DFT results

Task: estimate the DFT-r2SCAN result for an O vacancy near the interface of HfO2/SiO2 on Si(001) (model 2) (1.6 Å into the amorphous SiO2 from interface 3, the second interface of SiO2 with HfO2, at a site bonded to 1 Hf + 2 Si, Fermi level at the VBM of Si, against O2 molecules) (remark: one site in one model; not checked against measurements).
Answer: formation energy (charge +1) 7.90 eV and formation energy (charge 0) 5.94 eV

Q: What does HSE06 ΔSCF on r2SCAN+rVV10 geometries give for an N atom (in a molecule with no bond to the surface; bonded to 2 C and Si; accepting an H bond from O; one of 2 alike) of intact adsorbed SiMe2(NMe2)2 on hydroxylated α-Al2O3(0001), with 15.3 bridging OH per nm² (coverage 0.73 per nm²) (remark: its lab check passed, but had no case like this)?
A: The core-level N 1s binding energy (from the vacuum level of the adsorbate-free surface, calibrated to one measured line) is 403.24 eV.